Crystal & Symmetry & Case & Method & Remark & Result \\
\hline
zinc blende GaN doped with 8.33% Sc on the cation sites & - & stress-free, one quasi-random Ga44Sc4N48 cell & DFT-LDA & not checked against measurements & energy relative to the wurtzite phase 18.7 meV per formula unit \\
the aqueous equilibrium [Al(H2O)6]³⁺ + C6H8N3O2⁻ ⇌ [Al(C6H8N3O2)(H2O)3]²⁺ + 3 H2O & - & ligand, in any protonation state: L-histidinate & LC-ωPBE-D3(BJ)/SMD//B3LYP-D4 with no outer waters & the same calculation in ωB97M-V/SMD missed its lab check; the method's mean absolute error on like measurements is 8.8 log units & log10 of the binding constant at 25 °C 29.7 \\
amorphous SiO₂ film surface with an areal OH density of 4.1/nm² & - & reaction AlMe2(OiPr) → AlC4H10O* + CH3* (AlMe2(OiPr) = isopropoxodimethylaluminium), 1.45 nm² cell & ωB97M-V//r²SCAN+rVV10 & not checked against measurements; one patch of a glass that a learned potential made; the slab has a lower form & reaction energy (from the separated reactants to the adsorbed products) -2.13 eV \\
bare W(110) & - & reaction [C4H9O3P]H* + HfCp2Me2 → [C4H9O3P]Hf(C5H5)2Me* + CH4 (HfCp2Me2 = bis(cyclopentadienyl)dimethylhafnium) at a full inhibitor layer of butylphosphonic acid (bound by BuPO3H2 → PC4H10O3* + ½ H2; 5.4 per nm²), less one molecule per cell,, 1.48 nm² cell, gas at 10 Pa & transition-state theory on r²SCAN+rVV10 & not checked against measurements; its electronic state is in doubt; the reference layer relaxed to a lower form; with estimated vibrations & log10 of the net rate per site in s⁻¹, ignoring competing reactions (150 °C) -18.4; log10 of the net rate per site in s⁻¹, ignoring competing reactions (250 °C) -15.7; log10 of the net rate per site in s⁻¹, ignoring competing reactions (350 °C) -13.8 \\
amorphous InGaZnO₄ & - & Ga atom (bonded to 4 O; 3.45 Å from the defect) at an O vacancy (charge +2; the missing O was bonded to 3 In and 1 Ga; nearest metals Ga at 2.2 Å, In at 2.2 Å, In at 2.3 Å, In at 2.6 Å and Ga at 3.4 Å) & HSE06 on r²SCAN geometries & such values missed their lab check; a learned potential made the glass & quadrupole coupling C_Q of ⁷¹Ga 15.4 MHz \\
In-Ga-O in the amorphous phase (In:Ga at. ratio 1:2) & - & O atom (bonded to 2 In and 2 Ga; 2.43 Å from the defect) at an O vacancy (charge +2; the missing O was bonded to 1 In and 2 Ga; nearest metals In at 1.9 Å, Ga at 2.0 Å, Ga at 2.1 Å, In at 3.3 Å and In at 3.4 Å) & DFT (r2SCAN) & such values missed their lab check; a learned potential made the glass; includes a lasting rearrangement of the glass & quadrupole coupling C_Q of ¹⁷O -1.40 MHz; field-gradient asymmetry η 0.59 \\
a-In–Ga–Zn–O with cation ratio In:Ga:Zn = 2:1:1 & - & Ga atom (with a share of the trapped electrons; neighbours O at 1.91, 1.94 and 2.02 Å; nearest metal Zn at 2.48 Å; 1.62 Å from the defect) at an O vacancy (charge 0; the missing O was bonded to 1 Ga and 2 Zn; nearest metals Ga at 1.6 Å, Zn at 1.6 Å, Zn at 2.8 Å, Zn at 3.0 Å and Zn at 3.3 Å) & LAK on r²SCAN geometries & such values missed their lab check; a learned potential made the glass & quadrupole coupling C_Q of ⁷¹Ga -26.3 MHz; field-gradient asymmetry η 0.82 \\
the reaction Ni(CO)4* → Ni(CO)3* + CO* on Al/Ni-terminated NiAl(110) precovered with 22.4 Ni per nm² & - & 0.94 nm² cell & harmonic transition-state theory on r²SCAN+rVV10//rev-vdW-DF2 & the same calculation in rev-vdW-DF2 missed its lab check on clean surfaces' barriers; the surface itself rearranges; may include the slab's own magnetism; an adsorbed state may be short-lived; it may split as it lands; may be too fast, as any rise to the separated fragments isn't counted & log10 of the forward rate constant in s⁻¹ (200 °C) 11.1; log10 of the forward rate constant in s⁻¹ (300 °C) 11.4; log10 of the forward rate constant in s⁻¹ (400 °C) 11.6 \\
amorphous Al2O3 with 7.2 OH per nm² & - & reaction [C6H6N]* + HfCl4 → Cl* + [C6H6N]HfCl3 at a full inhibitor layer of aniline (bound by aniline + OH* → C6H6N* + H2O; 4.5 per nm²), 1.11 nm² cell, gas at 10 Pa & transition-state theory on rev-vdW-DF2//r²SCAN+rVV10 & not checked against measurements; from a constrained structure, not a true saddle; one patch of a glass that a learned potential made; the constraint may raise the top; the slab has a lower form; the true top may be higher; with estimated vibrations & log10 of the net rate per site in s⁻¹, ignoring competing reactions (150 °C) -25.4; log10 of the net rate per site in s⁻¹, ignoring competing reactions (250 °C) -20.6; log10 of the net rate per site in s⁻¹, ignoring competing reactions (350 °C) -17.3 \\
Ga substituting for Al near the a-Al₂O₃/a-InGaZnO₄ interface & - & 1.8 Å into the amorphous Al2O3 from interface 1, at a site bonded to 4 O, Fermi level at the VBM of amorphous InGaZnO4, against α-Ga and fcc Al & DFT (r2SCAN) & one site in one model; not checked against measurements & formation energy (charge 0) 2.86 eV \\
Si at the coincidence interface of Ru(0001) with Al-terminated α-Al2O3(0001) & - & one solute atom per 0.76 nm², matched at 3:1 surface cells, rotated by 30°, Al2O3 strained by -1.6% and -1.6% & DFT (r2SCAN) & not checked against measurements; an idealized interface, with no sites tried inside the Al2O3; the cell's two interfaces act on each other across the thin layer & free-surface segregation energy from a substitutional site in bulk Ru (negative if bound) (solute on the Ru fracture surface) -1.17 eV \\
gas-phase ion-pair formation e⁻ + Ir(Me-amd)(C2H4)2 → Ir(C2H4)2⁺ + Me-amd⁻ + e⁻ & - & Me-amd: N,N'-dimethylacetamidinato & r²SCAN-D4//ωB97X-D3(BJ) & not checked against measurements; a ground state's spin is unsure & thermochemical threshold energy at 0 K 9.27 eV \\
aqueous conversion of [Hf(NO3)(OH)3(H2O)3] (capped octahedral, singlet, ligand bound by 1 O) to [Hf(NO3)(OH)3(H2O)] (octahedral, singlet, ligand bound by 2 O) & - & balanced by liquid water; ligand, in any protonation state: nitrate & r²SCAN-D4/SMD//B3LYP-D4 with no outer waters & not checked against measurements & standard Gibbs energy change at 25 °C -13.5 kJ/mol \\
bare C54-TiSi2(001) & - & surface Ti atom (bonded to H and 8 Si, and to C and Co of the adsorbate; level with the adsorbate-free surface's top heavy atom) beside intact adsorbed CoCp2, coverage 0.64 per nm² & PBEsol ΔSCF on r²SCAN+rVV10 geometries & its lab check passed, but had no case like this; the thin slab distorts; the surface is metastable, as it has a lower form; partly dissociated, with a bond stretched by over 18% & core-level Ti 2p3/2 binding-energy shift (relative to the substrate's own line) 0.52 eV \\
Hf5Pd9P7 & Amm2 & r2SCAN structure, axes a < c < b & HSE06 + Boltzmann transport with a constant relaxation time & the same calculation in r2SCAN missed its lab check on Hall coefficients for a constant mean free path; so anisotropic that a polycrystal's value can lie far from the mean & ordinary weak-field Hall coefficient at 295 K (negative if electron-like) (field along a) -18.9 ×10⁻¹⁰ m³/C; ordinary weak-field Hall coefficient at 295 K (negative if electron-like) (field along b) 1.33 ×10⁻¹⁰ m³/C; ordinary weak-field Hall coefficient at 295 K (negative if electron-like) (field along c) 14.2 ×10⁻¹⁰ m³/C; ordinary weak-field Hall coefficient at 295 K (negative if electron-like) (averaged over directions) -1.14 ×10⁻¹⁰ m³/C \\
Ga-Zn-O in the amorphous phase (Ga:Zn at. ratio 1:5) & - & O atom (bonded to 4 Zn; to 5 Zn without the defect; 2.97 Å from the defect) at an O vacancy (charge 0; the missing O was bonded to 4 Zn; nearest metals Zn at 1.5 Å, Zn at 1.7 Å, Zn at 2.0 Å, Zn at 2.1 Å and Zn at 2.8 Å) & DFT (r2SCAN) & not checked against measurements; a learned potential made the glass; with the core hole its sign may differ & initial-state O 1s binding-energy shift (relative to its element's mean in the defect-free film) -0.12 eV; initial-state O 1s binding-energy shift (relative to the same atom without the defect) 0.06 eV \\
Al & Fm-3m & free-standing 0.69 nm thick (111) film, 3 atomic layers, with 7.3 F atoms/nm² adsorbed in an ordered layer on the top face & DFT (r2SCAN) & partly reconstructed from the ideal cut & relaxed interlayer spacing (layers 1 and 2 from the top) 2.395 Å; relaxed interlayer spacing (layers 2 and 3 from the top) 2.427 Å \\
amorphous In-Ga oxide (In:Ga = 1:1) & - & O atom (bonded to 2 In and 1 Ga; 3.78 Å from the defect) at an O vacancy holding two H (charge 0; as two H on metals; the missing O was bonded to 2 In and 1 Ga; nearest metals Ga at 1.9 Å, In at 2.1 Å, In at 2.2 Å, Ga at 3.6 Å and In at 3.7 Å) & HSE06 on r²SCAN geometries & such values missed their lab check; a learned potential made the glass; the sign means little, as η is near 1 & quadrupole coupling C_Q of ¹⁷O 2.56 MHz \\
amorphous In-Ga oxide (In:Ga = 2:1) & - & O atom (bonded to 2 In and 2 Ga; 3.70 Å from the defect) at interstitial H (charge -1; as H on metal; nearest metals In at 1.8 Å, In at 2.2 Å, Ga at 2.3 Å, In at 2.6 Å and Ga at 3.5 Å) & DFT (r2SCAN) & such values missed their lab check; a learned potential made the glass; usually not the lowest form at this charge & quadrupole coupling C_Q of ¹⁷O 2.79 MHz; field-gradient asymmetry η 0.84 \\
reaction HiPr-amd* → iPr-amd* + H* on Ni/Si-terminated NiSi(111) & - & HiPr-amd: N,N'-diisopropylacetamidine, iPr-amd: N,N'-diisopropylacetamidinate & r²SCAN+rVV10//rev-vdW-DF2 & not checked against measurements & reaction energy (each species adsorbed separately) -0.43 eV \\
monoclinic HfO₂ & - & O-site P, threefold O site, charge +5, P relaxed off the site, like an interstitial beside a vacancy, no free-carrier scattering, 1e20 defects/cm³, averaged over directions & r²SCAN + T-matrix and Boltzmann transport & this method missed its lab check on dopants that give free carriers; the host's anharmonic force constants fit less well than usual & lattice thermal conductivity at 300 K (with only the defect's mass change) 12.9 W/(m K) \\
Pca2₁ ZrO₂ with 3.12% Mg on cation sites, compensated by vacancies on 1.56% of O sites & - & (111) film at 0% biaxial strain, one quasi-random Zr31MgO63 cell & DFT (r2SCAN) & not checked against measurements & lattice constant a 5.280 Å; lattice constant b 5.075 Å; lattice constant c 5.105 Å \\
oxygen interstitial (O_i) in amorphous In-Zn oxide with In:Zn = 1:3 & - & at a site where it rests at charge 0 as a peroxide ion, with O bonded to Zn at 1.99 Å, In at 2.20 Å, In at 2.52 Å, and O bonded to Zn at 1.95 Å, In at 2.14 Å, Fermi level at the conduction band minimum, against ½O2 & HISS & a learned potential made the glass; not checked against measurements, and a related check on crystals missed; one site in one model & formation energy (charge 0) 0.70 eV; formation energy (charge -2) -0.89 eV \\
bare β-Ga₂O₃ (010) surface & - & C atom (in C2H5S; bonded to 2 H, C and S) of reacted EtSH (split into C2H5S (on Ga) and H (on O)), coverage 0.73 per nm² & HSE06 ΔSCF on r²SCAN+rVV10 geometries & its lab check passed, but had no case like this; the surface is metastable, as it has a lower form; other products may be lower & core-level C 1s binding energy (from the vacuum level of the adsorbate-free surface, calibrated to one measured line) 291.02 eV \\